DFT results

r2SCAN meta-GGA predicts that G-La2Si2O7 has a formation enthalpy of -3.48 eV atom⁻¹.